Within LAK on r2SCAN geometries, an O atom (bonded to 2 In, 1 Ga and 1 Zn; 3.94 Å from the defect) at interstitial H (charge -1; as H on metal; nearest metals In at 1.8 Å, Zn at 1.9 Å, Ga at 2.7 Å, Zn at 2.8 Å and In at 3.6 Å) in amorphous In-Ga-Zn oxide (In:Ga:Zn = 2:1:2) (remark: such values missed their lab check; a learned potential made the glass; usually not the lowest form at this charge; includes a lasting rearrangement of the glass) is found to have an oxygen-17 quadrupolar coupling C_Q of 2.40 MHz.
O at an interstitial site near the interface between the WS2 monolayer and its amorphous HfO2 overlayer (0.1 Å into the monolayer WS2 from interface 1, bonded to 1 S at charge 0, bonded to 1 H + 1 Hf at charge -2) was studied in HISS (remark: one site in one model; a metastable level in HSE06; the same calculation in HSE06 missed its lab check), where its 0/-1 transition energy above the valence-band top of single-layer WS2 equals 2.01 eV.
The reaction O-Mg(EtCp)* + O3 → O-Mg(EtCpO3)* (oxidant's insertion; following O-H* + Mg(EtCp)2 → O-Mg(EtCp)* + EtCpH; the grafted Mg is bonded to one O and one OH of the surface) on α-cristobalite SiO2(101) with 4.9 single silanols per nm² (1.63 nm² cell) was studied in transition-state theory on r2SCAN+rVV10 (remark: not checked against measurements; one determinant describes ozone poorly), where its log rate (base 10, s⁻¹ per free site) with the gas at 1 Torr as the initial state, at 100 °C equals 2.6, its log rate (base 10, s⁻¹ per free site) with the gas at 1 Torr as the initial state, at 200 °C equals 2.3, its log rate (base 10, s⁻¹ per free site) with the gas at 1 Torr as the initial state, at 300 °C equals 2.1, its log rate (base 10, s⁻¹ per free site) with the gas at 1 Torr as the initial state, at 400 °C equals 2.0, its log10 k_ads→TS (k in s⁻¹) at 100 °C equals 6.2 and its log10 k_ads→TS (k in s⁻¹) at 200 °C equals 7.3.
The band of the antisymmetric N-C stretch of CH3 bonded to N (mixed with the rock of CH3 bonded to N; the 3rd highest in wavenumber of 3 such; 2 modes per cell) at the reacting site after the step Ti(NMe2)4 → Ti(NMe2)3* + NMe2* on bare Ru(0001) surface (cell covering 1.0 square nanometres) was studied in DFT (PBEsol) (remark: not checked against measurements; the product may have lower forms), where its absolute IR intensity A per cell (E-field perpendicular to the surface) equals 0.3 km/mol.
A Zn atom (bonded to 5 O; 2.60 Å from the defect) at interstitial H (charge +1; as a hydroxyl; nearest metals Zn at 2.5 Å, Ga at 2.5 Å, Zn at 2.5 Å, Zn at 2.6 Å and Ga at 2.8 Å) in amorphous Ga-Zn mixed oxide with a molar Ga-to-Zn ratio of 1:1 was studied in LAK on r2SCAN geometries (remark: such values missed their lab check; a learned potential made the glass; includes a lasting rearrangement of the glass; the sign means little, as η is near 1), where its zinc-67 quadrupolar coupling C_Q equals 19.7 MHz.
Sn on Ga's site next to a vacancy of Ga in InGaZnO4 (P2/m) (with its cations ordered, net spin 2 μB at charge 0 and 1 μB at charge -1) was studied in DD-r2SCAN (remark: one charge is never the lowest (negative U); the spin is unsure; such barriers missed their lab check, and real ones can be far lower), where its Marcus electron-capture barrier, q = 0 equals 0.27 eV and its Eb (Marcus), hole capture, q = -1 equals 0.06 eV.
Within LAK on r2SCAN geometries, an O atom (bonded to 1 In and 2 Zn at 1.94 to 2.06 Å) in amorphous In-Zn mixed oxide with a molar In-to-Zn ratio of 1:5 (defect-free, melt-quenched sample 6) (remark: such values missed their lab check; a learned potential made the glass) is found to have an oxygen-17 quadrupolar coupling C_Q of 2.36 MHz.
Within DFT (r2SCAN), Co_Al at the Σ3 (111)[1-10] STGB in CsCl-type IrAl (solute coverage of one atom per 0.62 nm²) (remark: not checked against measurements; the fracture surfaces are metastable) is found to have a Rice-Wang strengthening energy per solute atom (positive = strengthening, negative = embrittling), solute left at its as-cleaved site of 0.43 eV, a ΔW_sep (solute at its as-cleaved surface site) of 0.11 J/m2 and an E_seg^FS (substitutional in bulk IrAl → as-cleaved surface site, negative = bound) of 0.83 eV.
An N atom (in C4H12NSi; bonded to 2 C and Si) of the adsorbed product of the step O-H* + SiH2(NEt2)2 → O-SiH2(NEt2)* + HNEt2 on hydroxylated w-ZnO(10-10), 3.0 OH_t + 3.0 OH_b + 3.0 H2O per nm² (adsorbate coverage of 0.75 per nm²) was studied in PBEsol ΔSCF on r2SCAN+rVV10 geometries (remark: its lab check passed, but had no case like this; the product may have lower forms), where its N 1s binding energy (referenced to the vacuum level of the adsorbate-free surface, calibrated to one measured line) equals 402.82 eV.
an unsupported 8-cation-layer Hf0.5Zr0.5O2 (112) slab cleaved from the tetragonal P42/nmc phase (hkl relative to a 3.6 Å × 3.6 Å × 5.2 Å cell, alternating Hf and Zr cation planes, each surface covered with 3 HCl per 37 Å² cell) was studied in one-shot HSE06 on r2SCAN+rVV10 orbitals and geometries (remark: not checked against measurements; it may have no barrier to the lower form; sensitive to the arrangement of H; only metastable; the k-mesh can miss a band edge), where its ionization energy (IE) on the side with the higher vacuum energy equals 8.75 eV, its surface ionization potential on the side where the vacuum level lies lower equals 8.60 eV, its E_vac − E_CBM at the surface with the higher vacuum level equals 3.88 eV and its lower-vacuum-level-side electron affinity equals 3.73 eV.
A substitutional Cd impurity (Cd_{C}) in carbon (C) (Fd-3m, #227) (charge 0, spin 1, about C3v symmetry, nucleus: C with 3 C at 1.49 Å and 1 Cd at 1.89 Å, 3.15 Å from the atom with the most spin) was studied in r2SCAN on HSE06 geometries (remark: in a test radical the isotropic part was over 25% off the all-electron value), where its carbon-13 contact hyperfine coupling equals -3.83 MHz and its axial component b of the carbon-13 hyperfine tensor (A∥ = a + 2b) equals -0.79 MHz.
Cd incorporated on the Si sublattice (Cd_{Si}) in silicon carbodiimide nitride (Si2CN4) (Aea2, #41) was studied in r2SCAN with HSE06 band edges (remark: an unsure finite-size correction; the carriers may be the host's own; a charge may not be stable; the host's gap may be too narrow), where its E(2-/4-) - E_VBM equals 5.07 eV and its E_CBM - E(2-/4-) equals 0.70 eV.